{"compound": "hydroxylated wurtzite ZnO(0001) (5.6 bridging OH/nm²) following adsorption of 5.5 HF/nm²", "system": "reaction HF(g) → HF(surface, split or whole), 1.08 nm² surface cell", "method": "HSE06//r2SCAN+rVV10", "remark": "not checked against measurements; a rebuilt layer, which a real surface needn't reach; the polar slab has an unscreened field", "mean ΔE_rxn from zero up to this coverage [eV]": -1.45, "average reaction energy from 3.7 per nm² to this coverage [eV]": -1.32}
{"compound": "clean (101) surface of anatase TiO₂ with 1.7 O nm⁻² exchanged for Br at a ratio of 2 Br per O", "system": "reaction O(surface) + 2 HBr(g) → 2 Br(surface) + H2O(g), 1.16 nm² surface cell", "method": "r2SCAN+rVV10", "remark": "not checked against measurements", "mean ΔE_rxn from zero up to this coverage [eV]": -1.10, "average reaction energy from 0.9 per nm² to this coverage [eV]": -1.12}
{"compound": "initially bare monoclinic HfO₂ (1̄11) surface after exchanging 10.7 O nm⁻² for 2 F apiece", "system": "reaction O(surface) + 2 HF(g) → 2 F(surface) + H2O(g), 1.31 nm² surface cell", "method": "HSE06//r2SCAN+rVV10", "remark": "not checked against measurements; a rebuilt layer, which a real surface needn't reach", "mean ΔE_rxn from zero up to this coverage [eV]": -1.44, "average reaction energy from 6.9 per nm² to this coverage [eV]": -1.08}
{"compound": "restructured bare (0001)-oriented beta-Si₃N₄ surface after exchanging 4.0 × 10¹⁴ N atoms/cm² for 3 F apiece", "system": "reaction N(surface) + 3 HF(g) → 3 F(surface) + NH3(g), 1.50 nm² surface cell", "method": "RPBE//r2SCAN+rVV10", "remark": "not checked against measurements; a rebuilt layer, which a real surface needn't reach; its edge-sharing tetrahedra may be unusually reactive", "mean ΔE_rxn from zero up to this coverage [eV]": -5.40, "average reaction energy from 2.7 per nm² to this coverage [eV]": -3.36}
{"compound": "initially clean Ru(0001) after adsorption of 5.3 F atoms per nm²", "system": "reaction HF(g) → F(surface) + 1/2 H2(g), 0.76 nm² surface cell", "method": "rev-vdW-DF2//r2SCAN+rVV10", "remark": "r2SCAN+rVV10 missed its lab check", "mean ΔE_rxn from zero up to this coverage [eV]": -0.36}
{"compound": "initially bare AlN(10-10), after replacing 1.1 N per nm² by 3 F each", "system": "reaction N(surface) + 3 HF(g) → 3 F(surface) + NH3(g), 0.93 nm² cell", "method": "rev-vdW-DF2//r2SCAN+rVV10", "remark": "not checked against measurements", "mean ΔE_rxn from zero up to this coverage [eV]": -6.53}
{"compound": "initially clean Ir(111) after adsorption of 15.7 S atoms per nm²", "system": "reaction 1/2 S2(g) → S(surface), 0.76 nm² surface cell", "method": "r2SCAN+rVV10", "remark": "this method missed its lab check; a rebuilt layer, which a real surface needn't reach", "mean ΔE_rxn from zero up to this coverage [eV]": -1.59, "average reaction energy from 11.8 per nm² to this coverage [eV]": -0.61}
{"compound": "initially bare NiSi(010), in the setting Pnma, whose b is the shortest axis, after adsorbing 10.6 F per nm²", "system": "reaction F(g) → F(surface), 1.13 nm² cell", "method": "rev-vdW-DF2//r2SCAN+rVV10", "remark": "not checked against measurements; a rebuilt layer, which a real surface needn't reach; the starting surface has a lower form", "mean ΔE_rxn from zero up to this coverage [eV]": -5.16}
{"compound": "initially clean Al(110) after adsorption of 17.8 Cl atoms per nm²", "system": "reaction 1/2 Cl2(g) → Cl(surface), 0.90 nm² surface cell", "method": "rev-vdW-DF2//r2SCAN+rVV10", "remark": "r2SCAN+rVV10 missed its lab check; a rebuilt layer, which a real surface needn't reach", "mean ΔE_rxn from zero up to this coverage [eV]": -2.20, "average reaction energy from 13.3 per nm² to this coverage [eV]": -2.08}
{"compound": "ML-MoS₂ with a substitutional F density of 11.5 nm⁻² on S sites", "system": "reaction S(surface) + HF(g) + 1/2 H2(g) → F(surface) + H2S(g), 1.40 nm² surface cell", "method": "HSE06//r2SCAN+rVV10", "remark": "not checked against measurements", "mean ΔE_rxn from zero up to this coverage [eV]": 1.47, "average reaction energy from 8.6 per nm² to this coverage [eV]": 1.55}
{"compound": "initially clean Mo(110) after adsorption of 10.7 Cl atoms per nm²", "system": "reaction Cl(g) → Cl(surface), 0.84 nm² surface cell", "method": "RPBE//r2SCAN+rVV10", "remark": "r2SCAN+rVV10 missed its lab check", "mean ΔE_rxn from zero up to this coverage [eV]": -3.22}
{"compound": "initially bare monoclinic ZrO2(-111), after replacing 5.3 O per nm² by 2 Cl each", "system": "reaction O(surface) + Cl2(g) → 2 Cl(surface) + 1/2 O2(g), 1.33 nm² cell", "method": "RPBE//r2SCAN+rVV10", "remark": "not checked against measurements; a rebuilt layer, which a real surface needn't reach", "mean ΔE_rxn from zero up to this coverage [eV]": 0.07}
{"compound": "initially clean Cu(110) after adsorption of 1.4 Br atoms per nm²", "system": "reaction HBr(g) → Br(surface) + 1/2 H2(g), 0.72 nm² surface cell", "method": "RPBE//r2SCAN+rVV10", "remark": "r2SCAN+rVV10 missed its lab check", "mean ΔE_rxn from zero up to this coverage [eV]": -1.15}
{"compound": "OH-covered am-Al₂O₃ in a rearranged geometry, with 0.9 × 10¹⁴ OH/cm² replaced by F", "system": "reaction OH(surface) + HF(g) → F(surface) + H2O(g), 1.11 nm² surface cell", "method": "RPBE//r2SCAN+rVV10", "remark": "not checked against measurements; one patch of a glass that a learned potential made", "mean ΔE_rxn from zero up to this coverage [eV]": -0.64}
{"compound": "OH-covered am-InGaZnO₄ in a rearranged geometry, with 3.4 × 10¹⁴ OH/cm² replaced by Br", "system": "reaction OH(surface) + 1/2 Br2(g) → Br(surface) + 1/2 O2(g) + 1/2 H2(g), 1.16 nm² surface cell", "method": "RPBE//r2SCAN+rVV10", "remark": "not checked against measurements; a rebuilt layer, which a real surface needn't reach; one patch of a glass that a learned potential made", "mean ΔE_rxn from zero up to this coverage [eV]": 1.14}
{"compound": "RuAl(110) + 4.0 N/nm² (adsorbed on the bare surface)", "system": "reaction NH3(g) → N(surface) + 3/2 H2(g), 1.00 nm² surface cell", "method": "RPBE//r2SCAN+rVV10", "remark": "r2SCAN+rVV10 missed its lab check; r2SCAN+rVV10's magnetism here may be an artefact", "mean ΔE_rxn from zero up to this coverage [eV]": 0.47}
{"compound": "initially clean Pt(111) after adsorption of 15.0 H atoms per nm²", "system": "reaction 1/2 H2(g) → H(surface), 0.80 nm² surface cell", "method": "r2SCAN+rVV10", "remark": "this method missed its lab check; a rebuilt layer, which a real surface needn't reach; r2SCAN+rVV10's magnetism here may be an artefact", "mean ΔE_rxn from zero up to this coverage [eV]": -0.48, "average reaction energy from 11.2 per nm² to this coverage [eV]": -0.40}
{"compound": "Si(100)-(2×1), with one Cl on each dimer atom, after replacing 3.4 Cl per nm² by F", "system": "reaction Cl(surface) + 1/2 F2(g) → F(surface) + 1/2 Cl2(g), 1.18 nm² cell", "method": "RPBE//r2SCAN+rVV10", "remark": "r2SCAN+rVV10 missed its lab check on metals", "mean ΔE_rxn from zero up to this coverage [eV]": -2.06}
{"compound": "initially bare Ge(100), with buckled dimers (p(2×2)), after adsorbing 12.5 H per nm²", "system": "reaction H(g) → H(surface), 1.28 nm² cell", "method": "r2SCAN+rVV10", "remark": "this method missed its lab check on metals; a rebuilt layer, which a real surface needn't reach", "mean ΔE_rxn from zero up to this coverage [eV]": -2.63}
{"compound": "InP(110) + 2.7 F/nm² (adsorbed on the bare surface)", "system": "reaction F(g) → F(surface), 1.47 nm² surface cell", "method": "RPBE//r2SCAN+rVV10", "remark": "r2SCAN+rVV10 missed its lab check on metals; a rebuilt layer, which a real surface needn't reach", "mean ΔE_rxn from zero up to this coverage [eV]": -4.11}
{"compound": "rearranged form of fluorinated β-Ga2O3(010), with terminal F and bridging F, after replacing 2.9 O per nm² by 2 F each", "system": "reaction O(surface) + 2 HF(g) → 2 F(surface) + H2O(g), 1.37 nm² surface cell", "method": "HSE06//r2SCAN+rVV10", "remark": "not checked against measurements; a rebuilt layer, which a real surface needn't reach", "mean ΔE_rxn from zero up to this coverage [eV]": -0.84, "average reaction energy from 2.2 per nm² to this coverage [eV]": -1.01}
{"compound": "bixbyite In₂O₃(111) slab with 2.3 H adatoms per nm² on its originally bare surface", "system": "reaction 1/2 H2(g) → H(surface), 1.78 nm² surface cell", "method": "HSE06//r2SCAN+rVV10", "remark": "not checked against measurements; electrons probably enter the slab's conduction band, so it's sensitive to the cell and method; its electronic state is in doubt", "mean ΔE_rxn from zero up to this coverage [eV]": -0.54}